crystal; space group; system; functional; remark; result
Sc2TeSe2; Immm; (011) facet, Se termination above Sc, from the bulk band edges; r²SCAN+rVV10; -; VBM depth below vacuum 5.5 eV
Lu2ZnO4; C2/m; (311) facet, ZnO (out of ZnO4) termination above 3 O (out of ZnO4) and 2 Lu; r²SCAN; -; "outward displacement of the outermost Zn atoms relative to the slab centre -0.31 angstrom; outward displacement of the outermost O atoms relative to the slab centre -0.09 angstrom"
Rb2NaCoF6; Immm; (011) facet, a half layer of Na termination above Rb; r²SCAN+U; -; "ESS − EV (filled surface states) 0.22 eV; half the trace of the surface stress tensor (tensile positive) -0.2 N/m"
Ag2GaAlTe4; I-4; substitutional Tm on the Ag site, site 2a at 0 0 0; r²SCAN+rVV10 with HSE06 band edges; "further charges may be stable; 4f levels left out"; "transition level ε(+2/+1) measured from the VBM 1.16 eV; transition level ε(+2/+1) measured down from the CBM 0.48 eV; transition level ε(+1/0) measured from the VBM 1.44 eV; transition level ε(+1/0) measured down from the CBM 0.21 eV"
tetragonal PbTiO3; P4mm; -; r²SCAN with HSE06 band edges; -; "Fermi-level limit for hole doping measured upward from the top of the valence band 0.27 eV; n-type doping limit below the CBM 0.56 eV"
CuAl2-type Mo2B; -; (001) facet, a half layer of B termination above 2 Mo; r²SCAN; -; surface energy per unit area 3.0 J m⁻²
Rb2C2O4; Pbam; (111) facet, O termination above Rb, from the bulk band edges; r²SCAN; -; CBM depth below vacuum 1.9 eV
AgScP2S6; P-31c; substitutional As on the S site; r²SCAN+rVV10 with HSE06 band edges; -; "number of unpaired electrons (q = +1) 0.00; number of unpaired electrons (q = 0) 1; number of unpaired electrons (q = -1) 0.00"
half-Heusler YPdSb; -; small electron polaron; r²SCAN; no self-trapped carrier was found; trapping energy E_trap 0.00 eV
Hf5N2; C2/c; (331) surface, ending in half a plane of Hf5N2 over Hf5N2; r²SCAN; -; half the trace of the surface stress tensor (tensile positive) 2.0 N/m
Gd3Zn11; Immm; (011) surface, ending in half a plane of Zn over Zn and Zn; r²SCAN; -; half the trace of the surface stress tensor (tensile positive) 0.7 N/m
Ca4GeP4; P42/nmc; native Ge interstitial; r²SCAN with HSE06 band edges; further charges may be stable; "transition level ε(+1/0) measured from the VBM 0.78 eV; transition level ε(+1/0) measured down from the CBM 0.03 eV"
Zr5C4; R-3m; neutral Zr vacancy, site 6c at 0 0 0.2, Zr-rich; r²SCAN; -; "defect formation energy without geometry optimisation 4.36 eV; change in total magnetization -1.6 μ_B"
CaBiO(CO3)F; Pcca; O vacancy, site 4d at 0.25 0 0.0; DD-RSH-CAM; "further charges may be stable; The perfect crystal gains by a distortion that a defect or a carrier set off in another calculation, so it is probably unstable at 0 K, and these numbers are for the undistorted form"; "transition level ε(+2/0) measured from the VBM 3.94 eV; transition level ε(+2/0) measured down from the CBM 1.65 eV"
BaTa2O6; P-31m; substitutional K on the Ba site; DD-RSH-CAM; -; "transition level ε(+1/0) measured from the VBM 1.89 eV; transition level ε(+1/0) measured down from the CBM 5.73 eV; transition level ε(0/-1) measured from the VBM 1.96 eV; transition level ε(0/-1) measured down from the CBM 5.67 eV"
Ba6Fe8S15; I4/m; (110) facet, S termination above Ba, from the bulk band edges; r²SCAN; -; CBM depth below vacuum 4.0 eV
monoclinic Sc2O3; -; H interstitial; HSE06; -; "transition level ε(+1/-1) measured from the VBM 3.80 eV; transition level ε(+1/-1) measured down from the CBM 1.42 eV"
NixZn1−xTiO3 (x = 0.25); R-3; random substitutional alloy; r²SCAN+U; -; "mean separation between nearest-neighbor nickel and oxygen atoms 2.09 angstrom; mean separation between nearest-neighbor zinc and oxygen atoms 2.12 angstrom"
CuCdAlTe3; Cm; substitutional Si on the Al site; r²SCAN+rVV10 with HSE06 band edges; further charges may be stable; "transition level ε(+1/-1) measured from the VBM 0.94 eV; transition level ε(+1/-1) measured down from the CBM 0.57 eV"
BiSc6S4; Cmcm; (130) facet, a half layer of Bi termination above Sc; r²SCAN; -; outward displacement of the outermost Bi atoms relative to the slab centre 0.28 angstrom
vacancy-ordered double perovskite Rb2PdCl6; -; (110) facet, 2 Cl termination above Rb2PdCl2; r²SCAN+rVV10; -; surface energy per unit area 0.2 J m⁻²
wurtzite GaN; P63mc; substitutional Fe on the Ga site complexed with substitutional B on the Ga site; HSE06; shallow levels aren't counted; "highest stable charge state q_max 1 e; lowest stable q -1 e"
4H-AlN; P63mc; Gd on Al's site, site 2a at 0 0 0; r²SCAN with HSE06 band edges; -; emission FWHM at 300 K for electron capture in charge state +1 0.56 eV
CuAu-ordered GaAlAs2; -; -; r²SCAN; -; "energy above the convex hull 4 meV atom⁻¹; cohesive energy 3.58 eV/atom; density 4.48 g cm⁻³"